Simulation summary

trimolybdenum silicide (Pm3̄n), V_Si–B complex, B next to 12 Mo, including the vacancy's formation, B taken from B2H6 with release of H2, removed Si referred to the pure element by RPBE on rescaled r²SCAN geometries (remark: not checked against measurements) -> E_sol (no ZPE) 1.98 eV, solution energy with zero-point vibrational energy (ZPVE) evaluated at the r2SCAN level 1.60 eV
Mo2N (I41/amd), interstitial Fe by optB86b-vdW on r²SCAN geometries (remark: not checked against measurements; the host's order may not be its lowest; the perfect host can distort, which makes this less sure) -> Fe defect formation energy (reference: elemental bulk Fe) 3.00 eV
ScAl intermetallic (Pm3̄m), V_Sc–B complex, B next to 4 Al and 3 Sc, including the vacancy's formation, B taken from B2H6 with release of H2, removed Sc referred to the pure element by PBEsol on rescaled r²SCAN geometries (remark: not checked against measurements; a site further from the vacancy may bind it more) -> E_sol (no ZPE) 2.69 eV, solution energy with zero-point vibrational energy (ZPVE) evaluated at the r2SCAN level 2.32 eV
Ta4N3 (I4/mmm), interstitial Ga, vacancy-ordered rock-salt structure by PBEsol on r²SCAN geometries (remark: not checked against measurements) -> Ga defect formation energy (reference: elemental bulk Ga) 4.36 eV
iridium(IV) oxide (P4₂/mnm), Co_O, rich limits set by the pure elements or spontaneous vacancies, ignoring other compounds by r2SCAN (remark: not checked against measurements) -> solution energy of Co under Ir-rich conditions, relative to bulk Co 3.12 eV, solution energy of Co under O-rich conditions, relative to bulk Co 4.55 eV
titanium monosilicide (Pnma), Mn_Si by RPBE on r²SCAN geometries (remark: not checked against measurements) -> heat of solution of manganese (references: bulk Mn and bulk Si) 1.80 eV
hafnium diboride (P6/mmm), Si_Hf by r2SCAN (remark: not checked against measurements; may not be converged with the cell's size) -> heat of solution of silicon (references: bulk Si and bulk Hf) 6.59 eV
an extra Ni atom in amorphous GeSe, charge +1, Fermi level at mid-gap, mean over cells' lowest sites by DD-PBE0 on r²SCAN geometries (remark: not checked against measurements; a learned potential made the glass; charge or spin leaves the guest in some cells) -> dissolution energy with respect to a free Ni atom -4.33 eV
ditantalum carbide (P3̄m1), V_C–O complex, O next to 6 Ta, including the vacancy's formation, O taken from O2 gas, removed C referred to the pure element by PBEsol on rescaled r²SCAN geometries (remark: not checked against measurements) -> E_sol (no ZPE) -1.48 eV, solution energy with zero-point vibrational energy (ZPVE) evaluated at the r2SCAN level -1.45 eV
molybdenum monocarbide (P6̄m2), Ag_C, rich limits set by the pure elements or spontaneous vacancies, ignoring other compounds by r2SCAN (remark: not checked against measurements) -> solution energy of Ag under Mo-rich conditions, relative to bulk Ag 8.53 eV, solution energy of Ag under C-rich conditions, relative to bulk Ag 8.96 eV
titanium monoaluminide (P4/mmm), V_Al–Cl complex, Cl next to 4 Ti and 4 Al, including the vacancy's formation, Cl taken from Cl2 gas, removed Al referred to the pure element by PBEsol on rescaled r²SCAN geometries (remark: not checked against measurements; run without spin, though r2SCAN would give the crystal moments) -> E_sol (no ZPE) 1.19 eV, solution energy with zero-point vibrational energy (ZPVE) evaluated at the r2SCAN level 1.22 eV
NbAl3 (I4/mmm), Pt on Nb's site by r2SCAN (remark: not checked against measurements) -> heat of solution of platinum (references: bulk Pt and bulk Nb) 0.54 eV
platinum (Fm3̄m), Pᵢ, most stable site, P next to 6 Pt, P taken from PH3 with release of H2 by RPBE on rescaled r²SCAN geometries (remark: not checked against measurements; run without spin, though r2SCAN would give the crystal moments) -> E_sol (no ZPE) 0.56 eV, solution energy with zero-point vibrational energy (ZPVE) evaluated at the r2SCAN level 0.42 eV
tantalum(IV) carbide (Fm3̄m), Sb_Ta, rich limits set by the pure elements or spontaneous vacancies, ignoring other compounds by optB86b-vdW on r²SCAN geometries (remark: not checked against measurements) -> solution energy of Sb under Ta-rich conditions, relative to bulk Sb 5.49 eV, solution energy of Sb under C-rich conditions, relative to bulk Sb 4.90 eV
amorphous Zr2Al2O7, one H2 molecule, at one cell's lowest site, centred 2.08 Å from the nearest atom of the undisturbed glass, closest contact H to O 1.94 Å by PBE0-D3(BJ) on r²SCAN+rVV10 geometries (remark: not checked against measurements; a learned potential made the glass; for the intact gas, which may also react with the glass) -> dissolution energy (referenced to the free gas, negative if favorable) 0.27 eV
RuTi (Pm-3m), Sc on Ru's site by r2SCAN (remark: not checked against measurements; may not be converged with the cell's size) -> heat of solution of scandium (references: bulk Sc and bulk Ru) 2.88 eV
MoP (P-6m2), Mn on Mo's site, rich limits set by the pure elements or spontaneous vacancies, ignoring other compounds by RPBE on r²SCAN geometries (remark: not checked against measurements) -> solution energy of Mn under Mo-rich conditions, relative to bulk Mn 0.83 eV, solution energy of Mn under P-rich conditions, relative to bulk Mn -0.43 eV
Ni interstitial in a-Ta₂O₅, charge +2, Fermi level at mid-gap, mean over cells' lowest sites by HSE06 on r²SCAN geometries (remark: not checked against measurements; a learned potential made the glass) -> dissolution energy with respect to a free Ni atom -5.11 eV
platinum dialuminide (Fm3̄m), Ag_Pt, rich limits set by the pure elements or spontaneous vacancies, ignoring other compounds by RPBE on r²SCAN geometries (remark: not checked against measurements) -> solution energy of Ag under Pt-rich conditions, relative to bulk Ag 2.58 eV, solution energy of Ag under Al-rich conditions, relative to bulk Ag -0.06 eV
ZrN (Fm-3m), V on Zr's site by PBEsol on r²SCAN geometries (remark: not checked against measurements) -> heat of solution of vanadium (references: bulk V and bulk Zr) 2.23 eV
trinickel silicide (Pm3̄m), Mg_Si by r2SCAN (remark: not checked against measurements) -> heat of solution of magnesium (references: bulk Mg and bulk Si) 1.65 eV
ruthenium monosilicide (Pm3̄m), Rh_Si, rich limits set by the pure elements or spontaneous vacancies, ignoring other compounds by r2SCAN (remark: not checked against measurements) -> solution energy of Rh under Ru-rich conditions, relative to bulk Rh 1.70 eV, solution energy of Rh under Si-rich conditions, relative to bulk Rh 1.97 eV
dipalladium silicide (P6̄2m), Bi_Pd, the lowest of the inequivalent sites, rich limits set by the pure elements or spontaneous vacancies, ignoring other compounds by r2SCAN (remark: not checked against measurements) -> solution energy of Bi under Pd-rich conditions, relative to bulk Bi 2.43 eV, solution energy of Bi under Si-rich conditions, relative to bulk Bi 1.40 eV
tantalum aluminum carbide Ta₂AlC (P6₃/mmc), Cd_C by PBEsol on r²SCAN geometries (remark: not checked against measurements) -> defect formation energy of dissolved Cd, carbon chemical potential from diamond, Cd from its bulk 9.21 eV